Simulation summary

ordered CaTe0.8S0.2 (Immm)
functional: r2SCAN+rVV10
mh* (∥ a): 0.23 mₑ
hole effective mass along the c axis: 0.83 mₑ
hole effective mass along b: 0.87 mₑ